Relaxed structures from a DFT study of these cases:
- bulk polar (Pca21) Hf0.5Zr0.5O2; ordered alloy, stress-free
- bulk rock-salt TiC; stress-free
- a shorted capacitor of polar (Pca21) Hf0.5Zr0.5O2 (001) between Ti-ended TiC(111) electrodes; 8 cation planes thick, ordered alloy, rock-salt TiC strained to fit the film, abrupt single-domain model

They can include metastable forms, forms that only their symmetry keeps from distorting, and reference structures, such as a clean host or a free molecule. Many lattices were held, and may come from another functional. Learned potentials proposed many of the starting structures, and made any amorphous part.

A periodic stack of film and electrode (30 C, 24 Hf, 96 O, 40 Ti and 24 Zr atoms), relaxed in r2SCAN+rVV10 with its third lattice vector free:
214
Lattice="5.2453 0 0 0.0046 15.1053 0 -1.527 3.7718 30.2398" pbc="T T T"
Hf 5.197 15.098 0
O 0.91 11.626 0.648
O 3.474 0.949 0.676
O 0.849 1.61 0.735
O 1.132 6.455 0.654
O 3.544 10.975 0.809
O 1.533 8.942 0.938
O 1.511 14.052 0.998
O 4.12 3.537 1.124
O 4.218 8.601 1.112
O 4.143 13.592 1.071
O 3.882 6.129 1.183
O 1.528 3.936 1.288
Hf 0.216 7.402 2.323
Zr 2.805 9.837 2.383
Hf 0.21 12.542 2.396
Zr 2.852 14.972 2.403
Hf 0.265 2.56 2.496
Zr 2.924 4.867 2.562
O 4.622 0.848 3.168
O 1.972 1.508 3.219
O 1.958 6.496 3.226
O 4.578 10.943 3.233
O 1.939 11.535 3.159
O 4.65 5.91 3.453
O 1.198 8.833 3.608
O 3.888 13.584 3.642
O 1.251 13.914 3.619
O 3.95 3.472 3.748
O 3.85 8.532 3.66
O 1.297 3.856 3.81
Hf -0.094 9.838 4.914
Zr 2.547 12.514 4.916
Hf -0.078 14.897 4.931
Zr 2.536 2.474 5.031
Zr 2.548 7.492 4.96
Hf -0.068 4.822 5.093
O 3.42 0.765 5.684
O 3.42 10.855 5.702
O 0.797 11.505 5.712
O 0.784 1.444 5.753
O 3.404 5.808 5.784
O 0.828 6.465 5.825
O 4.139 8.486 6.218
O 1.49 8.865 6.201
O 4.143 13.526 6.203
O 1.5 13.889 6.19
O 4.11 3.432 6.303
O 1.482 3.807 6.32
Hf 0.245 7.519 7.517
Zr 2.864 9.858 7.479
Hf 0.255 12.54 7.458
Zr 2.868 14.893 7.48
Hf 0.252 2.469 7.55
Zr 2.858 4.834 7.562
O 2.009 1.481 8.246
O 1.986 11.546 8.24
O 4.612 5.846 8.305
O 1.986 6.519 8.287
O 4.614 10.893 8.254
O 4.622 15.895 8.259
O 3.93 3.463 8.828
O 1.278 3.834 8.83
O 3.917 8.51 8.759
O 1.285 8.887 8.76
O 3.927 13.535 8.76
O 1.284 13.905 8.754
Hf -0.077 9.868 10.004
Zr 2.552 12.542 10.015
Hf -0.078 14.877 10.021
Zr 2.535 2.481 10.073
Hf -0.106 4.818 10.082
Zr 2.55 7.483 10.057
O 0.789 1.444 10.778
O 0.756 6.511 10.774
O 3.439 10.88 10.783
O 0.816 11.512 10.832
O 3.433 15.881 10.783
O 3.429 5.834 10.868
O 1.461 3.832 11.347
O 4.126 8.525 11.264
O 1.478 8.879 11.301
O 4.152 13.523 11.32
O 1.507 13.897 11.313
O 4.098 3.46 11.37
Hf 0.229 7.54 12.533
Zr 2.876 9.866 12.546
Hf 0.254 2.458 12.565
Hf 0.295 12.56 12.572
Zr 2.909 14.899 12.573
Zr 2.84 4.781 12.701
O 1.925 6.534 13.172
O -0.578 15.854 13.34
O 2.019 16.583 13.325
O -0.61 10.913 13.385
O 1.993 11.517 13.41
O 4.503 5.988 13.555
O 1.2 3.841 13.842
O 3.973 8.534 13.753
O 1.354 8.839 13.84
O 4.003 3.327 13.878
O 4.008 13.493 13.877
O 1.387 13.921 13.873
Zr 2.639 7.284 14.958
Hf -0.01 9.812 15.046
Zr 2.465 2.593 15.107
Hf -0.08 14.844 15.101
Hf -0.371 4.782 15.181
Zr 2.563 12.556 15.156
O 1.027 6.193 15.97
O 3.842 16.189 16.009
O 1.296 11.107 16.112
O 3.925 11.19 16.118
O 1.199 16.23 16.055
O 3.968 8.679 16.167
O 1.031 3.593 16.34
O 1.357 8.577 16.378
O 1.259 13.705 16.405
O 3.931 13.698 16.4
O 3.799 6.208 16.476
O 3.756 3.554 16.582
Zr 2.286 4.99 17.238
Hf 0 12.313 17.345
Hf -0.058 7.545 17.441
Zr 2.654 9.898 17.424
Hf -0.095 17.235 17.418
Zr 2.615 15.014 17.507
O 0.839 15.636 18.64
O 0.904 6.192 18.684
O 3.478 7.879 18.702
O 3.479 16.819 18.652
O 0.726 3.334 18.872
O 3.333 4.831 18.968
Ti 1.561 10.886 20.041
Ti 4.214 6.33 20.146
Ti 1.684 7.815 20.078
Ti 4.208 9.316 20.057
Ti 4.166 12.372 20.06
Ti 1.533 13.938 20.072
Ti -1.002 15.427 20.063
Ti 1.608 16.931 20.123
Ti 4.223 3.367 20.163
Ti 1.594 4.817 20.19
C -0.171 10.868 21.125
C 2.428 12.389 21.116
C -0.18 13.889 21.141
C -0.117 7.844 21.178
C 2.482 9.358 21.162
C 2.472 15.413 21.175
C -0.137 16.926 21.207
C 2.482 3.326 21.253
C -0.156 4.835 21.265
C 2.488 6.348 21.25
Ti 3.357 7.855 22.531
Ti 0.728 9.355 22.49
Ti 3.332 10.866 22.473
Ti 0.706 12.384 22.47
Ti 3.336 13.903 22.478
Ti 0.728 15.411 22.509
Ti 3.356 16.918 22.522
Ti 0.727 3.327 22.56
Ti 3.356 4.847 22.575
Ti 0.735 6.35 22.553
C -1.015 9.363 23.727
C 1.593 10.871 23.696
C -1.032 12.375 23.681
C 1.587 13.892 23.69
C -1.026 15.402 23.705
C 1.605 16.917 23.734
C -1.022 3.329 23.766
C 1.597 4.844 23.786
C -1.016 6.36 23.783
C 1.602 7.863 23.765
Ti 2.473 3.321 24.941
Ti -0.149 7.837 24.945
Ti 2.514 9.371 24.905
Ti -0.165 10.916 24.893
Ti 2.459 12.389 24.889
Ti -0.152 13.898 24.895
Ti 2.462 15.391 24.907
Ti -0.145 16.901 24.939
Ti -0.137 4.847 24.993
Ti 2.469 6.356 25.011
C 3.364 10.87 26.21
C 0.709 12.393 26.22
C 3.336 13.891 26.224
C 0.714 15.387 26.24
C 3.357 16.904 26.227
C 0.73 3.325 26.307
C 3.346 4.837 26.341
C 0.725 6.365 26.341
C 3.355 7.872 26.321
O 0.734 9.389 26.278
Ti 1.679 10.889 27.296
Ti -1.038 12.426 27.316
Ti -1.054 15.351 27.331
Ti 1.666 16.898 27.322
Ti -1.074 18.391 27.336
Ti 1.632 4.756 27.435
Ti -0.957 6.395 27.445
Ti -1.099 9.367 27.39
Ti 1.533 13.895 27.36
Ti 1.586 7.918 27.493
O -0.246 13.887 28.577
O 2.514 15.372 28.648
O 2.497 18.259 28.642
C 2.44 9.558 28.693
O 2.487 12.509 28.7
O -0.201 7.841 28.8
Zr 1.32 11.14 30.14
Hf 3.617 13.778 30.129
Zr 0.993 6.369 30.21
Hf 3.663 8.694 30.226
Zr 1.108 16.334 30.169
